Computed values

Task: estimate the r2SCAN on HSE06 geometries result for a H–vacancy defect pair (H$_\text{i}$–V$_\text{In}$) in zinc-blende indium monophosphide (charge -1, spin 1/2, about Cs symmetry, nucleus: In with 4 P at 2.54 to 2.57 Å, 2.56 Å from the atom with the most spin, mean of 2 alike).
Answer: N↑ − N↓ in the atom's Voronoi cell 0.002 electrons

Q: What does r2SCAN on HSE06 geometries give for Te on As's site next to a vacancy of Ga in zinc-blende GaAs in F-43m (charge 0, spin 1, about C3v symmetry, nucleus: Ga with 4 As at 2.45 to 2.46 Å, 4.85 Å from the atom with the most spin, mean of 3 alike) (remark: the ground state is unsure; probably depends on the cell's size)?
A: The N↑ − N↓ in the atom's Voronoi cell is -0.001 electrons.